Simulation summary

compound  symmetry  system  functional  remark  result
Rb2FeI4  P21  Br substituting for I (site 1 of 4), 1 in 16  HSE  doubtful  calculated maximum bandgap in the neighbourhood of the Fermi energy 3.334 eV
VRhAs  Pnma  -  PET-OMat-S (machine-learned potential)  -  V/N 14.6 Å3/atom
TiWO3  C2/m  (100) surface, 5.2 Å film  SCAN+rVV10  -  work function Φ 4.75 eV
L12-ordered AgCu3  -  (111) surface plane, 6.4 Å thick film  r2SCAN+rVV10  -  work function Φ 4.84 eV
LaRh2CoGa4  R-3m  neutral Ga-on-La antisite, 32-atom cell, from the pure elements  GGA-PBEsol  -  defect formation energy 3.15 eV
TaMoRu2Ni2Si6  Cm, no. 8  -  mBEEF  doubtful: it includes the strain energy of another functional's geometry  E_f -0.25 eV atom⁻¹
Hf3Zr2S5Se5  Cm, no. 8  atomically thin sheet, 1 monolayer  PET-OMAD-S+D3(BJ) (machine-learned potential)  -  cleavage energy 0.69 J/m2
Li8SnGeO8  Amm2, no. 38  -  r2SCAN+D3(BJ)  doubtful: it includes the strain energy of another functional's geometry  E_f -2.16 eV atom⁻¹
rhombohedral Bi2Se3  R-3m, no. 166  Sc_Bi, site fraction 1/14  HSE  doubtful: it includes the strain energy of another functional's geometry  substitution energy -3.78 eV
Pt6AuSn  P4/mmm, no. 123  Ga_Au, site fraction 1/4  HSE  -  substitution energy -2.54 eV
CrFe2Pd8  C2/m, no. 12  -  GGA-PBEsol  not the ground state  E_f -0.04 eV atom⁻¹
IrRhNi2  I-4m2, no. 119  -  r²SCAN  -  electronic density of states near the Fermi level (within about 0.4 eV) 1.276 states/eV per atom
Zr3S5Te  P31m  sheet, 1 layer  GLLB-SC  -  calculated E_gap 1.78 eV
Ge5Si2C  Cmm2  neutral Si vacancy, 32-atom cell, from the pure elements  LDA  doubtful: it includes the strain energy of another functional's geometry  defect formation energy 1.72 eV
Nb2W2Mo  Fmm2, no. 42  (010) surface plane, 4.5 Å thick film  LDA  -  electronic density of states near the Fermi level (within about 0.2 eV) 1.139 states/eV per atom
Hg2ZnS2Se  Cm, no. 8  Te_S (site 4 of 4), site fraction 1/12  r²SCAN  -  substitution energy 0.57 eV